Computed values

Compound	System	Method	Remark	Polar-to-reversed switching barrier [meV per 5-atom cell]	E_b (reversed → polar) [meV per 5-atom cell]
monolayer of Ga2SSe2 adopting the α-In2Se3 structure, layer sequence Se–Ga–Se–Ga–S from top to bottom	polar form = fourfold metal below, uniform switching path, fixed lattice constants	r2SCAN+rVV10	not checked against measurements	88.30	56.71
α-In2Se3-type monolayer of GaInS3 (S-Ga-S-In-S from the bottom)	polar form = fourfold metal below, uniform switching path, fixed lattice constants	PBEsol	not checked against measurements	453.16	12.65